DFT results

At the LAK on r²SCAN geometries level, an In atom (bonded to 4 O and 1 H; to 4 O without the defect; 2.15 Å from the defect) at interstitial H (charge -1; as H on metal; nearest metals Zn at 1.6 Å, In at 2.1 Å, Zn at 2.8 Å, In at 3.0 Å and Ga at 3.3 Å) in amorphous InGaZnO4 (remark: such values missed their lab check, which had only other elements; a learned potential made the glass; usually not the lowest form at this charge) shows a ¹¹⁵In quadrupolar coupling constant C_Q of -110 MHz.
At the HSE06 on r²SCAN geometries level, an In atom (bonded to 5 O; 3.85 Å from the defect) at an O vacancy holding one H (charge +1; as H on metal; the missing O was bonded to 3 In and 1 Zn; nearest metals In at 2.1 Å, In at 2.2 Å, Zn at 2.4 Å, In at 2.8 Å and In at 3.4 Å) in amorphous In-Ga-Zn-O (In:Ga:Zn = 10:1:1) (remark: such values missed their lab check, which had only other elements; a learned potential made the glass) shows a ¹¹⁵In quadrupolar coupling constant C_Q of 213 MHz.
At the HSE06 on r²SCAN geometries level, an In atom (bonded to 5 O; 3.75 Å from the defect) at interstitial H (charge -1; as a hydroxyl; nearest metals Zn at 2.4 Å, Zn at 2.4 Å, Zn at 2.6 Å, In at 2.6 Å and In at 2.7 Å) in amorphous In-Ga-Zn-O (In:Ga:Zn = 3:1:2) (remark: such values missed their lab check, which had only other elements; a learned potential made the glass; it may ionize in a larger cell; metals trap two of the electrons, and in HSE06 such forms are almost never as stable as charge +1) shows a ¹¹⁵In quadrupolar coupling constant C_Q of -333 MHz.
According to HSE06 on r²SCAN geometries, an In atom (bonded to 7 O at 2.15 to 2.40 Å) in amorphous In-Ga-Zn oxide (In:Ga:Zn = 4:2:3) (defect-free, quenched sample 3) (remark: such values missed their lab check, which had only other elements; a learned potential made the glass) has a ¹¹⁵In quadrupolar coupling constant C_Q of -127 MHz.
At the LAK on r²SCAN geometries level, an In atom (bonded to 5 O; 3.86 Å from the defect) at an O vacancy holding one H (charge +1; as H on metal; the missing O was bonded to 3 In and 1 Zn; nearest metals Zn at 1.8 Å, In at 2.2 Å, In at 2.3 Å, In at 2.5 Å and In at 3.6 Å) in amorphous In-Ga-Zn-O (In:Ga:Zn = 5:1:3) (remark: such values missed their lab check, which had only other elements; a learned potential made the glass) shows a ¹¹⁵In quadrupolar coupling constant C_Q of 184 MHz.
At the HSE06 on r²SCAN geometries level, an In atom (bonded to 6 O; 3.65 Å from the defect) at an O vacancy holding two H (charge 0; as two H on metals; the missing O was bonded to 4 In; nearest metals In at 1.8 Å, In at 2.4 Å, In at 2.5 Å, In at 3.1 Å and In at 3.7 Å) in amorphous In2O3 (remark: such values missed their lab check, which had only other elements; a learned potential made the glass) shows a ¹¹⁵In quadrupolar coupling constant C_Q of 283 MHz.
At the LAK on r²SCAN geometries level, an In atom (bonded to 6 O; 3.67 Å from the defect) at an O vacancy (charge +2; the missing O was bonded to 2 In and 1 Ga; nearest metals In at 2.4 Å, In at 2.5 Å, Ga at 3.0 Å, In at 3.2 Å and Ga at 3.4 Å) in indium gallium oxide (amorphous, 3 In per 1 Ga) (remark: such values missed their lab check, which had only other elements; a learned potential made the glass; the sign means little, as η is near 1) shows a ¹¹⁵In quadrupolar coupling constant C_Q of -209 MHz.
At the r2SCAN level, an In atom (bonded to 5 O and 1 H; to 6 O without the defect; 2.13 Å from the defect) at an O vacancy holding one H (charge +1; as H on metal; the missing O was bonded to 4 In; nearest metals In at 2.2 Å, In at 2.3 Å, In at 2.4 Å, In at 2.5 Å and In at 3.7 Å) in indium gallium oxide (amorphous, 1 In per 1 Ga) (remark: such values missed their lab check, which had only other elements; a learned potential made the glass) shows a ¹¹⁵In quadrupolar coupling constant C_Q of -271 MHz and an asymmetry ηQ of the quadrupole coupling tensor of 0.89.